## LaMgAl11O19 [P63mc]
r²SCAN results
optical dielectric constant: 3.24
ε_0 − ε_∞: 9.24
refr. index: 1.80
optical birefringence: 0.006
sub-bandgap reflectance: 0.081
electronic polarizability α_e: 30.4 Å³ per formula unit
measured: LaMgAl11O19 (hexagonal, P63/mmc): refractive index 1.769 (single crystal, in the basal plane)

## mullite-type Mn2O5Y
r2SCAN+U and HSE06 results
optical dielectric constant: 5.26
ε_0 − ε_∞: 8.24
refr. index: 2.29
optical birefringence: 0.304
sub-bandgap reflectance: 0.154
electronic polarizability α_e: 12.3 Å³ per formula unit

## Rb2Li14Pb3O14 [Immm]
r²SCAN results
optical dielectric constant: 3.47
ε_0 − ε_∞: 7.56
refr. index: 1.86
optical birefringence: 0.066
sub-bandgap reflectance: 0.091
electronic polarizability α_e: 40.0 Å³ per formula unit

## MnN2Si [Pna2_1]
r2SCAN and HSE06 results
optical dielectric constant: 5.09
ε_0 − ε_∞: 4.71
refr. index: 2.26
optical birefringence: 0.019
sub-bandgap reflectance: 0.149
electronic polarizability α_e: 5.90 Å³ per formula unit

## barium calcium ruthenium oxide Ba3CaRuO6 [R-3c]
HSE06 results
optical dielectric constant: 4.31
refr. index: 2.08
optical birefringence: 0.033
sub-bandgap reflectance: 0.122
electronic polarizability α_e: 22.3 Å³ per formula unit

## sodium palladium hydride Na2PdH4 [I4/mmm]
HSE06 results
optical dielectric constant: 3.18
refr. index: 1.78
optical birefringence: 0.062
sub-bandgap reflectance: 0.079
electronic polarizability α_e: 9.10 Å³ per formula unit

## parafransoletite (Ca3Be2(HPO4)2(PO4)2·4H2O)
HSE06 results
optical dielectric constant: 2.46
refr. index: 1.57
optical birefringence: 0.028
sub-bandgap reflectance: 0.049
electronic polarizability α_e: 29.8 Å³ per formula unit
measured: refractive index 1.562 (parafransoletite, at 589 nm, least principal value)

## Be2(BO3)(OH)·H2O [P1]
HSE06 results
optical dielectric constant: 2.38
refr. index: 1.54
optical birefringence: 0.117
sub-bandgap reflectance: 0.045
electronic polarizability α_e: 6.66 Å³ per formula unit
measured: Be2(BO3)(OH)(H2O) (berborite): refractive index 1.58 (at 589 nm)

## NaClO4·H2O [C2/c]
HSE06 results
optical dielectric constant: 2.02
refr. index: 1.42
optical birefringence: 0.028
sub-bandgap reflectance: 0.030
electronic polarizability α_e: 6.60 Å³ per formula unit

## samarium chromium oxide SmCrO4 [I4_122]
r2SCAN+U and HSE06 results
optical dielectric constant: 4.02
ε_0 − ε_∞: 8.30
refr. index: 2.00
optical birefringence: 0.213
sub-bandgap reflectance: 0.112
electronic polarizability α_e: 9.97 Å³ per formula unit

## ClO4Y3 [Cmcm]
HSE06 results
optical dielectric constant: 3.42
refr. index: 1.85
optical birefringence: 0.025
sub-bandgap reflectance: 0.089
electronic polarizability α_e: 14.4 Å³ per formula unit

## delafossite CuO2Sc [R-3m]
HSE06 results
optical dielectric constant: 4.65
refr. index: 2.16
optical birefringence: 0.176
sub-bandgap reflectance: 0.134
electronic polarizability α_e: 6.66 Å³ per formula unit